Computed values

With PET-MAD-S 1.6+D3(BJ) (machine-learned potential), we obtain for Na<sub>2</sub>LiF<sub>3</sub> (space group #71) (remark: doubtful: the cell and its end members may not have kept one structure) an energy of mixing ΔE<sub>mix</sub> (reference states: LiF and NaF, both in space group Fm-3m) of 44.41 meV atom⁻¹.